Compound, System, Theory, Energy relative to the unstrained structure [meV/atom], "Average in-plane stress σ_2D (+ tensile, − compressive) [N/m]"
ZrSnSe4, "sheet, +0.8% biaxial strain in its plane", PET-OMAD-S (machine-learned potential), 1.114, 0.529